{"formula": "gas-phase reaction ZnH(OSiMe3) → ZnH + OSiMe3", "xc": "a collision-limit estimate on PBE0-D3(BJ)", "remark": "not checked against measurements", "log10 of an upper bound on the high-pressure rate constant in s⁻¹ (200 °C)": -29.4, "log10 of an upper bound on the high-pressure rate constant in s⁻¹ (300 °C)": -21.2, "log10 of an upper bound on the high-pressure rate constant in s⁻¹ (400 °C)": -15.4}